Relaxed structures from a DFT study of these cases:
- tricarbonyl(cycloheptatriene)molybdenum adsorbed on a full inhibitor layer of trimethoxy(propyl)silane (bound by Si(nPr)(OMe)3 → SiC5H13O2* + CH3O*; 1.7 per nm²) on bare TiN(100)
- the reaction Mo(cht)(CO)3 → Mo(cht)(CO)2* + CO* (Mo(cht)(CO)3 = tricarbonyl(cycloheptatriene)molybdenum) at a full inhibitor layer of trimethoxy(propyl)silane (bound by Si(nPr)(OMe)3 → SiC5H13O2* + CH3O*; 1.7 per nm²) on bare TiN(100)
- the reaction Mo(cht)(CO)3 → C10H7MoO3* + H* (by C-H scission, on the surface's metal atoms; Mo(cht)(CO)3 = tricarbonyl(cycloheptatriene)molybdenum) at a full inhibitor layer of trimethoxy(propyl)silane (bound by Si(nPr)(OMe)3 → SiC5H13O2* + CH3O*; 1.7 per nm²) on bare TiN(100)
- the reaction [CH3O]* + Mo(cht)(CO)3 → [CH3O]Mo(cht)(CO)2* + CO (Mo(cht)(CO)3 = tricarbonyl(cycloheptatriene)molybdenum) at a full inhibitor layer of trimethoxy(propyl)silane (bound by Si(nPr)(OMe)3 → SiC5H13O2* + CH3O*; 1.7 per nm²) on bare TiN(100)
- tricarbonyl(cycloheptatriene)molybdenum adsorbed on a full inhibitor layer of trimethoxy(propyl)silane (bound by Si(nPr)(OMe)3 → SiC5H13O2* + CH3O*; 1.7 per nm²), less one molecule per cell, on bare TiN(100)
- the reaction [CH3O]* + Mo(cht)(CO)3 → [CH3O]Mo(cht)(CO)2* + CO (Mo(cht)(CO)3 = tricarbonyl(cycloheptatriene)molybdenum) at a full inhibitor layer of trimethoxy(propyl)silane (bound by Si(nPr)(OMe)3 → SiC5H13O2* + CH3O*; 1.7 per nm²), less one molecule per cell, on bare TiN(100)
- the reaction Mo(cht)(CO)3 → C10H7MoO3* + H* (by C-H scission, on the surface's metal atoms; Mo(cht)(CO)3 = tricarbonyl(cycloheptatriene)molybdenum) at a full inhibitor layer of trimethoxy(propyl)silane (bound by Si(nPr)(OMe)3 → SiC5H13O2* + CH3O*; 1.7 per nm²), less one molecule per cell, on bare TiN(100)

They can include metastable forms and reference structures, such as a clean host or a free molecule. Learned potentials proposed many of the starting structures, and made any amorphous part.

A slab (C21H40MoN80O8Si2Ti80), relaxed in r2SCAN+rVV10 with the first 80 atoms held:
232
Lattice="13.3585 0 0 0 13.3585 0 0 0 27.5" pbc="T T F"
N 0 0 6
N 6.679 0 6
Ti 4.676 0.668 6
Ti 11.355 0.668 6
N 2.672 1.336 6
N 9.351 1.336 6
Ti 0.668 2.004 6
Ti 7.347 2.004 6
N 5.343 2.672 6
N 12.023 2.672 6
Ti 3.34 3.34 6
Ti 10.019 3.34 6
N 1.336 4.008 6
N 8.015 4.008 6
Ti 6.011 4.676 6
Ti 12.691 4.676 6
N 4.008 5.343 6
N 10.687 5.343 6
Ti 2.004 6.011 6
Ti 8.683 6.011 6
N 0 6.679 6
N 6.679 6.679 6
Ti 4.676 7.347 6
Ti 11.355 7.347 6
N 2.672 8.015 6
N 9.351 8.015 6
Ti 0.668 8.683 6
Ti 7.347 8.683 6
N 5.343 9.351 6
N 12.023 9.351 6
Ti 3.34 10.019 6
Ti 10.019 10.019 6
N 1.336 10.687 6
N 8.015 10.687 6
Ti 6.011 11.355 6
Ti 12.691 11.355 6
N 4.008 12.023 6
N 10.687 12.023 6
Ti 2.004 12.691 6
Ti 8.683 12.691 6
Ti 0 0 8.112
Ti 6.679 0 8.112
N 4.676 0.668 8.112
N 11.355 0.668 8.112
Ti 2.672 1.336 8.112
Ti 9.351 1.336 8.112
N 0.668 2.004 8.112
N 7.347 2.004 8.112
Ti 5.343 2.672 8.112
Ti 12.023 2.672 8.112
N 3.34 3.34 8.112
N 10.019 3.34 8.112
Ti 1.336 4.008 8.112
Ti 8.015 4.008 8.112
N 6.011 4.676 8.112
N 12.691 4.676 8.112
Ti 4.008 5.343 8.112
Ti 10.687 5.343 8.112
N 2.004 6.011 8.112
N 8.683 6.011 8.112
Ti 0 6.679 8.112
Ti 6.679 6.679 8.112
N 4.676 7.347 8.112
N 11.355 7.347 8.112
Ti 2.672 8.015 8.112
Ti 9.351 8.015 8.112
N 0.668 8.683 8.112
N 7.347 8.683 8.112
Ti 5.343 9.351 8.112
Ti 12.023 9.351 8.112
N 3.34 10.019 8.112
N 10.019 10.019 8.112
Ti 1.336 10.687 8.112
Ti 8.015 10.687 8.112
N 6.011 11.355 8.112
N 12.691 11.355 8.112
Ti 4.008 12.023 8.112
Ti 10.687 12.023 8.112
N 2.004 12.691 8.112
N 8.683 12.691 8.112
Ti 7.33 1.996 10.147
Ti 11.357 0.635 10.22
Ti 4.674 0.684 10.246
N 2.67 1.336 10.247
Ti 0.672 1.981 10.203
N 5.346 2.667 10.249
N 12.026 2.665 10.238
Ti 3.357 3.346 10.227
Ti 10.01 3.332 10.23
N 1.338 4.004 10.227
N 7.998 3.994 10.248
Ti 5.978 4.662 10.221
Ti 12.69 4.697 10.219
N 10.686 5.344 10.229
Ti 2.021 6.016 10.206
Ti 8.683 6.005 10.229
N 0.009 6.68 10.233
N 6.675 6.676 10.233
Ti 4.67 7.322 10.2
Ti 11.358 7.348 10.224
N 2.673 8.019 10.232
N 9.357 8.02 10.234
Ti 0.652 8.683 10.245
Ti 7.354 8.686 10.213
N 5.345 9.352 10.235
Ti 3.333 10.017 10.209
Ti 10.044 10.04 10.229
N 1.335 10.683 10.247
N 8.023 10.689 10.238
Ti 6.025 11.381 10.235
Ti 12.692 11.358 10.228
N 4.006 12.024 10.233
Ti 1.988 12.687 10.208
Ti 8.69 12.696 10.232
N 0 13.357 10.233
N 6.684 0.01 10.257
N 9.344 1.335 10.252
N 4.004 5.342 10.262
N 12.024 9.354 10.258
N 10.69 12.024 10.27
Ti 9.432 1.324 12.245
Ti 12.036 2.681 12.22
Ti 1.35 3.981 12.206
Ti 8.03 4.079 12.233
Ti 10.65 5.244 12.214
Ti 6.657 6.667 12.216
Ti 2.689 8.036 12.22
Ti 9.245 8.025 12.223
Ti 5.364 9.369 12.22
Ti 8.046 10.693 12.228
Ti 3.991 12.016 12.215
Ti 2.639 1.3 12.311
N 0.651 2.03 12.279
Ti 5.198 2.729 12.299
N 6.011 4.68 12.347
N 2.006 6.02 12.349
Ti 0.122 6.627 12.263
N 4.685 7.372 12.326
Ti 12.051 9.477 12.295
Ti 1.379 10.665 12.313
N 12.709 11.356 12.331
N 2.017 12.668 12.287
Ti 6.65 13.24 12.311
Ti 13.348 13.345 12.307
N 4.664 0.651 12.358
N 11.358 0.692 12.364
N 3.308 3.341 12.374
N 10.016 3.331 12.412
N 12.692 4.663 12.369
N 8.671 6.008 12.394
N 0.673 8.677 12.358
N 7.34 8.683 12.395
N 3.357 10.011 12.369
N 10.017 10.008 12.355
N 6.012 11.345 12.408
N 8.689 12.699 12.371
Ti 3.993 5.391 12.519
Ti 10.686 12.046 12.471
N 11.321 7.318 12.62
N 7.387 2.05 12.82
Si 11.628 7.334 14.287
O 2.105 1.112 14.433
Si 6.903 1.887 14.438
O 3.959 5.569 14.4
O 5.372 2.539 14.469
O 13.163 6.696 14.496
O 1.329 10.813 14.546
O 10.909 12.066 14.453
O 6.735 0.222 14.589
C 1.006 0.606 14.571
H 8.903 7.967 14.626
O 11.788 8.939 14.657
H 9.442 10.63 14.696
H 2.746 7.202 14.822
H 10.066 5.56 14.952
C 0.615 11.668 14.997
H 3.601 3.307 15.122
H 1.226 5.361 15.106
H 4.486 7.441 15.098
H 4.77 13.177 15.138
H 11.955 2.924 15.218
H 12.91 4.757 15.205
H 7.595 5.946 15.174
C 3.677 6.694 15.154
C 9.856 11.514 15.205
H 5.936 11.839 15.301
H 8.897 2.877 15.368
C 0.196 5.625 15.355
C 10.367 6.522 15.394
H 9.038 12.236 15.353
C 5.791 12.911 15.43
C 4.492 2.858 15.55
Mo 12.902 13.133 15.47
H 10.201 1.383 15.623
C 9.127 7.419 15.557
C 7.902 2.691 15.791
H 7.469 3.69 15.935
C 12.332 9.265 15.942
C 12.101 2.201 16.017
C 7.872 6.659 15.957
H 0.024 8.972 15.994
H 4.224 1.95 16.093
H 7.027 7.333 16.11
H 12.256 10.341 16.077
C 11.085 1.297 16.247
H 4.97 3.579 16.214
H 3.531 6.431 16.212
H 10.202 11.178 16.189
H 9.349 8.208 16.281
H 0.148 5.946 16.399
H 10.782 6.269 16.376
H 0.653 3.026 16.466
H 5.957 13.177 16.477
H 11.762 8.756 16.728
C 13.312 2.308 16.899
H 8.032 6.095 16.88
H 8.203 0.915 16.999
C 0.672 0.967 16.999
H 1.755 1.026 16.954
C 11.058 0.201 17.147
C 8.034 1.986 17.152
H 10.104 13.06 17.231
H 5.92 1.768 17.656
H 8.932 2.354 17.655
C 12.141 12.87 17.739
C 0.159 13.189 17.666
H 13.041 2.682 17.896
C 6.838 2.185 18.073
H 0.851 12.462 18.077
H 6.658 3.248 18.252
H 11.887 11.949 18.254
H 7.009 1.708 19.039

A slab (C22H40MoN80O9Si2Ti80), relaxed in r2SCAN+rVV10 with the first 80 atoms held:
234
Lattice="13.3585 0 0 0 13.3585 0 0 0 27.5" pbc="T T F"
N 0 0 6
N 6.679 0 6
Ti 4.676 0.668 6
Ti 11.355 0.668 6
N 2.672 1.336 6
N 9.351 1.336 6
Ti 0.668 2.004 6
Ti 7.347 2.004 6
N 5.343 2.672 6
N 12.023 2.672 6
Ti 3.34 3.34 6
Ti 10.019 3.34 6
N 1.336 4.008 6
N 8.015 4.008 6
Ti 6.011 4.676 6
Ti 12.691 4.676 6
N 4.008 5.343 6
N 10.687 5.343 6
Ti 2.004 6.011 6
Ti 8.683 6.011 6
N 0 6.679 6
N 6.679 6.679 6
Ti 4.676 7.347 6
Ti 11.355 7.347 6
N 2.672 8.015 6
N 9.351 8.015 6
Ti 0.668 8.683 6
Ti 7.347 8.683 6
N 5.343 9.351 6
N 12.023 9.351 6
Ti 3.34 10.019 6
Ti 10.019 10.019 6
N 1.336 10.687 6
N 8.015 10.687 6
Ti 6.011 11.355 6
Ti 12.691 11.355 6
N 4.008 12.023 6
N 10.687 12.023 6
Ti 2.004 12.691 6
Ti 8.683 12.691 6
Ti 0 0 8.112
Ti 6.679 0 8.112
N 4.676 0.668 8.112
N 11.355 0.668 8.112
Ti 2.672 1.336 8.112
Ti 9.351 1.336 8.112
N 0.668 2.004 8.112
N 7.347 2.004 8.112
Ti 5.343 2.672 8.112
Ti 12.023 2.672 8.112
N 3.34 3.34 8.112
N 10.019 3.34 8.112
Ti 1.336 4.008 8.112
Ti 8.015 4.008 8.112
N 6.011 4.676 8.112
N 12.691 4.676 8.112
Ti 4.008 5.343 8.112
Ti 10.687 5.343 8.112
N 2.004 6.011 8.112
N 8.683 6.011 8.112
Ti 0 6.679 8.112
Ti 6.679 6.679 8.112
N 4.676 7.347 8.112
N 11.355 7.347 8.112
Ti 2.672 8.015 8.112
Ti 9.351 8.015 8.112
N 0.668 8.683 8.112
N 7.347 8.683 8.112
Ti 5.343 9.351 8.112
Ti 12.023 9.351 8.112
N 3.34 10.019 8.112
N 10.019 10.019 8.112
Ti 1.336 10.687 8.112
Ti 8.015 10.687 8.112
N 6.011 11.355 8.112
N 12.691 11.355 8.112
Ti 4.008 12.023 8.112
Ti 10.687 12.023 8.112
N 2.004 12.691 8.112
N 8.683 12.691 8.112
N 6.686 0.007 10.248
Ti 11.372 0.649 10.222
Ti 4.676 0.682 10.243
Ti 0.646 1.988 10.215
Ti 7.329 1.997 10.165
N 12.024 2.664 10.232
Ti 3.357 3.342 10.228
Ti 10.042 3.324 10.241
N 1.337 4.001 10.233
N 8.005 3.993 10.247
Ti 5.973 4.666 10.22
Ti 12.682 4.672 10.217
N 10.688 5.345 10.236
Ti 2.018 6.016 10.208
Ti 8.682 6.005 10.225
N 0.007 6.678 10.231
N 6.676 6.676 10.229
Ti 4.672 7.321 10.196
Ti 11.361 7.349 10.197
N 2.672 8.02 10.23
N 9.36 8.017 10.242
Ti 0.651 8.692 10.238
Ti 7.355 8.686 10.213
N 5.344 9.351 10.233
Ti 3.331 10.02 10.21
Ti 10.045 10.035 10.23
N 1.332 10.687 10.247
N 8.023 10.688 10.236
Ti 6.021 11.38 10.232
Ti 12.682 11.357 10.226
N 4.001 12.026 10.233
Ti 1.983 12.693 10.216
Ti 8.696 12.692 10.227
N 2.667 1.336 10.254
N 9.349 1.335 10.252
N 5.345 2.668 10.252
N 4.001 5.342 10.263
N 12.022 9.352 10.26
N 10.689 12.026 10.272
N 0 13.356 10.255
Ti 9.442 1.323 12.237
Ti 1.356 3.989 12.213
Ti 8.04 4.08 12.228
Ti 10.657 5.254 12.219
Ti 6.659 6.673 12.212
Ti 2.69 8.035 12.214
Ti 9.251 8.023 12.232
Ti 5.363 9.369 12.218
Ti 8.044 10.684 12.224
Ti 3.988 12.016 12.216
N 11.355 0.676 12.329
Ti 2.637 1.305 12.336
N 0.684 2.012 12.253
Ti 5.206 2.729 12.305
N 6.016 4.682 12.338
N 12.695 4.7 12.287
Ti 0.121 6.633 12.266
N 4.683 7.373 12.32
N 0.673 8.675 12.35
Ti 12.037 9.466 12.305
Ti 1.375 10.662 12.321
N 12.685 11.346 12.321
N 2.021 12.677 12.303
N 8.688 12.7 12.346
Ti 6.648 13.23 12.297
N 4.667 0.654 12.357
Ti 12.051 2.688 12.36
N 3.317 3.342 12.371
N 10.007 3.338 12.401
N 2.008 6.018 12.359
N 8.67 6.008 12.386
N 7.341 8.681 12.393
N 3.355 10.011 12.368
N 10.011 10.012 12.373
N 6.01 11.34 12.402
Ti 13.35 13.338 12.372
Ti 3.99 5.394 12.52
Ti 10.683 12.044 12.497
N 11.305 7.297 12.699
N 7.392 2.032 12.761
Si 6.978 1.836 14.396
C 12.638 3.104 14.411
O 4.094 5.526 14.394
O 13.201 6.668 14.433
Si 11.677 7.355 14.358
O 6.722 0.181 14.522
O 2.145 1.244 14.464
O 5.491 2.577 14.5
O 1.257 10.821 14.478
O 10.827 12.254 14.473
O 11.84 8.979 14.633
C 1.04 0.776 14.685
H 8.85 11.642 14.662
H 8.659 6.35 14.81
C 0.558 11.757 14.813
H 5.392 7.049 14.9
H 9.169 8.833 15.032
H 6.049 5.398 15.052
H 4.755 13.144 15.068
H 3.736 3.311 15.246
C 5.135 6.008 15.171
H 1.693 6.188 15.171
H 1.282 7.923 15.245
H 5.919 11.804 15.243
O 13.183 3.664 15.253
C 9.703 11.977 15.269
C 0.898 6.906 15.372
C 5.774 12.877 15.366
Mo 12.929 13.199 15.419
H 9.128 2.269 15.533
H 10.82 5.407 15.491
C 4.614 2.793 15.617
C 10.64 6.482 15.64
H 7.979 3.574 15.725
C 9.131 6.754 15.712
C 8.073 2.477 15.751
H 7.679 8.363 15.849
H 9.366 12.871 15.81
C 8.763 8.227 15.852
C 12.112 9.541 15.923
H 11.929 10.609 15.859
H 9.911 11.188 16.003
H 4.319 1.84 16.057
H 4.867 6.004 16.237
H 13.156 9.383 16.195
H 5.117 3.416 16.358
H 0.526 6.77 16.391
H 5.938 13.15 16.41
H 8.709 6.196 16.554
H 11.109 6.7 16.611
H 11.458 9.09 16.673
H 9.151 8.65 16.782
H 10.367 1.002 16.941
H 1.848 12.938 17.11
C 0.891 0.086 17.223
H 8.027 0.917 17.244
C 11.423 0.912 17.173
C 7.703 1.96 17.154
H 1.936 1.94 17.326
H 6.616 1.947 17.282
C 12.056 2.153 17.533
H 11.399 3.019 17.466
C 11.842 12.95 17.481
H 11.078 12.183 17.555
C 13.185 12.541 17.568
H 0.032 11.495 17.776
C 1.105 1.449 17.854
C 13.328 2.408 17.892
H 0.229 3.436 18.125
H 9.404 2.787 18.216
H 7.975 3.826 18.213
C 8.315 2.789 18.274
H 1.484 1.282 18.875
H 8.034 2.401 19.255
